NiIn(BO3)2 (P-1, No. 2)
functional: r2SCAN+U
field gradient Vzz (Ni): -5.82 ×10²¹ V/m²
field gradient's asymmetry (Ni): 0.13
quadrupole coupling size (Ni): 22.8 MHz
highest NQR line (Ni): 11.4 MHz
field gradient Vzz (In): -8.70 ×10²¹ V/m²
field gradient's asymmetry (In): 0.26